Simulation summary

zirconium disilicide (space group Cmcm, No. 63), B_{i} center by PBEsol (remark: not checked against measurements) → formation energy relative to the most stable B site in the extreme Zr-rich limit, where a native defect has zero formation energy 3.04 eV, formation energy relative to the most stable B site in the extreme Si-rich limit, where a native defect has zero formation energy 1.21 eV, ΔE_f relative to the most stable B site (midpoint chemical potentials) 2.13 eV